DFT results

amorphous Al49Si33Ta18 oxide; a learned potential; density: 3.525 g/cc; number density n: 71.41 atoms/nm³; average coordination number of the cations: 4.357